Calculated properties

Crystal & Space group & System & Theory & Remark & Result \\
\hline
polar orthorhombic (Pca21) HfO2 with N on 1.56% of the anion sites and F on 1.56% of the anion sites & - & stress-free, Hf32O62NF cell, single domain, axis 1 the long one and 3 along the polarization as counted from fluorite & r2SCAN+rVV10 & - & electronic (clamped-ion) part of the piezoelectric coefficient e33 0.61 C m⁻²; e33 (internal-strain contribution) -1.88 C m⁻²; clamped-ion elastic constant C33 455 GPa \\
cubic MgO & Fm3̄m & Ni_Mg center, neutral charge state, spin moment 2 μB, defect density 1×10²⁰ cm⁻³ & PBEsol (partly with r2SCAN force constants) + T-matrix and Boltzmann transport & the same calculation in r2SCAN missed its lab check; leaves out scattering by the defect's spin or reorientation & phonon thermal conductivity degradation (T = 300 K) 16 %; additional thermal resistivity at 300 K 3.4 m K/kW \\